Within r²SCAN+rVV10//rev-vdW-DF2, an adlayer of CH3 on Si-terminated hexagonal MoSi2(10-11) (1.07 nm² cell) (remark: not checked against measurements; lies above a mixture of thinner and denser layers in rev-vdW-DF2) is found to have a coverage-averaged adsorption energy at 7.5/nm², per adsorbate, negative when stable of -2.16 eV.
A surface Ge atom (bonded to 4 Ge, and to Hf of the adsorbate; 1.7 Å below the adsorbate-free surface's top heavy atom) beside the adsorbed product of the step HfCl4 → HfCl3* + Cl* on bare Ge(100), with buckled dimers (p(2×2)) (coverage 0.78 per nm²) was studied in r²SCAN on r²SCAN+rVV10 geometries (remark: the product may have lower forms), where its Bader charge on Ge in the ground state equals -0.29 e and its Bader charge on core-ionised Ge, counting the hole's positive charge equals -0.57 e.
Within r²SCAN+rVV10, K on free-standing 1L h-BN with a single-ring hexavacancy (saddle-point geometry for through-sheet diffusion) (remark: the saddle is unconfirmed) is found to have a distortion energy of the sheet of 0.62 eV.
the production of PF₃⁻ plus W(CO)₄ by dissociative attachment of a free electron to vapor-phase W(CO)₄(PF₃) was studied in r²SCAN-D4//ωB97X-D3(BJ) (remark: not checked against measurements), where its thermochemical onset at 0 K equals 2.00 eV.